{"compound": "NaZnGa", "space_group": "Imma", "method": "r2SCAN", "energy of formation [eV/atom]": -0.10}
{"compound": "Na4PdSe2S", "space_group": "Immm", "method": "optB86b-vdW", "volume [Å³/atom]": 22.1}
{"compound": "Li3AlS3", "space_group": "P21", "method": "HSE06", "computed least direct gap [eV]": 5.12}
{"compound": "LiScGeO4", "space_group": "P4122", "method": "r2SCAN", "energy of formation [eV/atom]": -2.63}
{"compound": "Pr4Be3Si3B6", "space_group": "Amm2", "method": "PBE", "shear modulus [GPa]": 93, "Young's modulus [GPa]": 217}
{"compound": "KMn2P2", "space_group": "I4/mmm", "method": "r²SCAN+rVV10", "energy of formation [eV/atom]": -0.67}
{"compound": "EuCo2As2", "space_group": "I4/mmm", "method": "r2SCAN", "size of the spin polarisation at Fermi level [%]": 27}
{"compound": "YCuS2", "space_group": "P212121", "method": "r²SCAN+rVV10", "net moment [μB/atom]": 0.00}